Computed values

compound, case, method, remark, initial-state adsorption energy ΔE_ads (negative if energetically favourable) [eV], reaction energy from separated reactants to separated products [eV], "ΔE (separated reactants → adsorbed products, before desorption) [eV]", desorption energy E_des of the gaseous product [eV]
α-cristobalite SiO2(101) with 4.9 single silanols per nm², "reaction O-SiH3* + tBuOH → O-SiH2(OtBu)* + H2 (co-reactant's ligand exchange; following O-H* + SiH3(NiPr2) → O-SiH3* + HNiPr2; the grafted Si is bonded to one O of the surface), 1.63 nm² cell", HSE06-D3(BJ)//r²SCAN+rVV10 with a ωB97M-V cluster correction, not checked against measurements, -0.95, -1.34, -1.39, 0.05